Calculated properties

Within DFT (LDA), Cr5B3 (space group I4/mcm) (-1.5% biaxial strain in the (001) plane) is found to have a D(E) averaged from about 0.4 eV below to about 0.4 eV above EF of 0.805 states/eV per atom. La3LuCo4Sn2 intermetallic (space group Amm2) was studied in PET-OMat-S (machine-learned potential), where its VRH shear modulus G equals 32.09 GPa, its Young's modulus (Voigt–Reuss–Hill average) equals 83.16 GPa, its Poisson's ratio (Voigt–Reuss–Hill average) equals 0.296, its longitudinal sound speed in the polycrystalline material equals 3.674 km/s, its transverse acoustic velocity vT in polycrystalline form equals 1.979 km/s and its Debye temperature from elastic constants equals 236.2 K. CrPdNi2 (space group F222) was studied in MACE-MPA-0 (machine-learned potential), where its Debye temperature from elastic constants equals 441.8 K. Fe14CoCd intermetallic (space group Cmmm) ((001) in-plane biaxial strain of -1.2%) was studied in PET-OMat-S (machine-learned potential), where its energy difference ΔE with respect to the unstrained lattice equals 3.134 meV per atom and its average in-plane stress (tensile positive) equals -3.459 GPa.